Calculated properties

- CdRbB3O6 (C2/c, no. 15): r²SCAN electron mass (at 12° from the normal to the ab plane) 0.48 m_e, electron mass (at 12° from a) 0.65 m_e, electron mass (along b) 0.70 m_e
- UO2(NO3)2·6H2O (Cmc21): r2SCAN+rVV10 electrons per atom (filled shells, U 5f) 2.6, band centre from the valence band top (filled shells, U 5f) -1.24 eV, electrons per atom (filled shells, O 2p) 4.6, band centre from the valence band top (filled shells, O 2p) -2.68 eV